Computed values

DFT-HSE06 run on CrSi (P4/nmm), neutral C interstitial, 32-atom cell, Cr-rich (remark: doubtful: it includes the strain energy of another functional's geometry) finished: formation energy E_f = 2.3 eV
DFT (LDA) run on CaPd4Au8 (C2/m), neutral O interstitial, 26-atom cell, from the pure elements (remark: doubtful: it includes the strain energy of another functional's geometry) finished: formation energy E_f = -1.1 eV
DFT-r2SCAN run on Zr3Co2Ga4 (P-6, no. 174), neutral Co_Ga defect (9-fold site), 27-atom cell, from the pure elements (remark: doubtful: a missing or small moment may come from starting with too little spin, or none) finished: formation energy E_f = 1.2 eV
AM05 run on Hf2MoPd (Fm-3m, no. 225), neutral V_Pd defect, 32-atom cell, from the pure elements (remark: doubtful: it includes the strain energy of another functional's geometry) finished: formation energy E_f = 3.4 eV
PET-OMAD-S (machine-learned potential) run on Cu2Ni3Ge2 (R-3m, no. 166), neutral H_i defect, 28-atom cell, from the pure elements finished: formation energy E_f = 0.4 eV
MACE-MPA-0 (machine-learned potential) run on Sr3Ta2O7 (I4/mmm), neutral O vacancy (site 3 of 3), 24-atom cell, from the pure elements finished: formation energy E_f = 5.3 eV
DFT-r2SCAN run on Sc6NiGa2 (P-62m, no. 189), neutral V_Ga defect, 27-atom cell, from the pure elements (remark: doubtful) finished: formation energy E_f = 2.6 eV
PET-MAD-S 1.6 (machine-learned potential) run on SrCuInS3 (Cmcm, no. 63), neutral In_Sr defect, 36-atom cell, from the pure elements finished: formation energy E_f = 4.4 eV